First-principles data

We ran DFT (r2SCAN) on TiTa2Ru4Al (11-20) [R-3m, No. 166] (10.9 Å slab) and found that its electron work function is 4.67 eV.